Simulation summary

| Formula | Space group | System | Theory | Formation energy with Fermi level at valence band top (charge +1) [eV] | Formation energy with Fermi level at valence band top (charge -1) [eV] |
|---|---|---|---|---|---|
| MgZn7Se8 | F-43m | interstitial H, in the growth that favours it most | r2SCAN with HSE06 band edges | 0.73 | 3.95 |